First-principles data

According to PBEsol, Ta$_{2}$Sc$_{5}$LuO$_{14}$ (C2, No. 5) ((001)-plane biaxial strain: +1.2%) has a volume of 11.8 Å³ per atom.

At the PBE level, ScGaP2O8 (P-4) (+2% biaxial strain in the (001) plane) (remark: doubtful: it includes the strain energy of another functional's geometry) shows an energy relative to the unstrained cell of -0.825 meV/atom.